Computed values

Within harmonic transition-state theory on rev-vdW-DF2, the conversion of NiO(Me-amd) adsorbed on Ni(111) into surface-bound Ni(Me-amd) and one oxygen adatom (Me-amd: N,N'-dimethylacetamidinate) (remark: this method missed its lab check on barriers) is found to have a log10 of the rate constant of the forward reaction in s⁻¹ at 200 °C of 8.7, a log10 of the rate constant of the forward reaction in s⁻¹ at 300 °C of 9.5, a log10 of the rate constant of the forward reaction in s⁻¹ at 400 °C of 10.0 and a log10 k_b (s⁻¹ per site, unit coverages) at 300 °C of 11.7.